compound, symmetry, case, theory, remark, result
monoclinic hafnium oxide, "P21/c, No. 14", "Mg–C defect pair (Mg_Hf–C_O), lowest-energy configuration for each charge state", HSE06 hybrid DFT, the supercell may bias an open shell's anisotropy; not checked against measurements, "lowest principal value of the defect elastic dipole, q = +1, Fermi energy at the valence-band maximum (expansion positive) -7.1 eV; intermediate principal value of the force dipole tensor (elastic dipole, positive for dilation of the crystal) in the +1 charge state, EF at the valence band top -5.5 eV; elastic dipole tensor, max. principal value (q = +1, EF at VBM, > 0 for expansion) 7.3 eV"
4H-silicon carbide, "P63mc, No. 186", "Ga dopant on a Si site (Ga_Si), lowest-energy configuration for each charge state", HSE06 hybrid DFT, not checked against measurements, "lowest principal value of the defect elastic dipole, q = -1, Fermi energy at the valence-band maximum (expansion positive) 5.3 eV; intermediate principal value of the force dipole tensor (elastic dipole, positive for dilation of the crystal) in the -1 charge state, EF at the valence band top 5.3 eV; elastic dipole tensor, max. principal value (q = -1, EF at VBM, > 0 for expansion) 9.2 eV"